Computed values

| Compound | Space group | Functional | Result | expt. |
|---|---|---|---|---|
| tetragonal CsLiZnO₂ | #119 | DFT-PBEsol | bulk modulus K 56 GPa | - |
| α-W2C | P-3m1 | DFT-PBEsol | 300 K lattice-scattering resistivity in the basal plane 17.57 μΩ-cm; phonon contribution to the c-axis resistivity at 300 K 10.25 μΩ-cm; electron-phonon coupling constant λ 0.677; electron mean free path λ (300 K) 5.382 nm | W2C (phase not stated): resistivity = 80 μΩ cm (approximate); W2C (α): resistivity = 80 μΩ cm (298 K) |